a mean-field microkinetic model on r2SCAN+rVV10//rev-vdW-DF2 (worse than guessing on published processes) run on MoSi2 growth on Si-terminated h-MoSi2(10-11) by thermal ALD with sequential Mo(C6H6)2 and SiH2I2 pulses, doses: 10 Pa for 2 s then 100 Pa for 10 s, with 5 s purges (remark: this model missed its lab check; the model has no sink for the precursor's carbon, so any that stays limits growth; some by-products' volatility is assumed; saturation is unsure, as dense layers rebuild the surface; no growth of MoSi2, with solid SiC favoured; that may be false, as this functional puts deposition too far uphill) finished: net growth per cycle (GPC) of Mo at 400 °C = 0.00 atoms/nm², net growth per cycle (GPC) of Si at 400 °C = 0.00 atoms/nm²
a mean-field microkinetic model on optB88-vdW//rev-vdW-DF2 (worse than guessing on published processes) run on thermal ALD Mo2N from MoO2Cl2 + NH3 (in that order) on Mo/N-terminated β-Mo2N(001), doses: 10 Pa for 2 s then 100 Pa for 10 s, with 5 s purges (remark: this model missed its lab check; the model lacks some of a nitride's states, so a lack of growth may be false; saturation is unsure, as dense layers rebuild the surface; no growth of Mo2N; that may be false, as this functional puts deposition too far uphill) finished: net growth per cycle (GPC) of Mo at 100 °C = 0.00 atoms/nm², net growth per cycle (GPC) of N at 100 °C = 0.00 atoms/nm², net growth per cycle (GPC) of Mo at 200 °C = 0.00 atoms/nm², net growth per cycle (GPC) of N at 200 °C = 0.00 atoms/nm², net growth per cycle (GPC) of Mo at 400 °C = 0.12 atoms/nm², net growth per cycle (GPC) of N at 400 °C = 0.12 atoms/nm²
a mean-field microkinetic model on rev-vdW-DF2 (worse than guessing on published processes) run on thermal ALD of Mo5Si3 on Si-terminated Mo5Si3(110) from Mo(C6H6)2, then SiH4, doses: 10 Pa for 2 s then 100 Pa for 10 s, with 5 s purges (remark: this model missed its lab check; the model has no sink for the precursor's carbon, so any that stays limits growth; no growth of Mo5Si3, with solid SiC favoured; that may be false, as this functional puts deposition too far uphill; the lack of growth may be false, as a ligand can't leave in the model) finished: net growth per cycle (GPC) of Mo at 200 °C = 0.00 atoms/nm², net growth per cycle (GPC) of Si at 200 °C = 0.00 atoms/nm²
a mean-field microkinetic model on rev-vdW-DF2 (worse than guessing on published processes) run on two-step molybdenum thermal ALD on a Mo(111) substrate with a MoO2(acac)2–Si2H6 pulse sequence, doses: 10 Pa for 2 s then 100 Pa for 10 s, with 5 s purges, acac: acetylacetonate (remark: this model missed its lab check; the precursor already loosens a ligand as it lands; the model has no sink for the precursor's carbon, so any that stays limits growth; no growth of Mo, with solid MoSi2 favoured; that may be false, as this functional puts deposition too far uphill; not yet steady) finished: net growth per cycle (GPC) of Mo at 300 °C = 0.00 atoms/nm²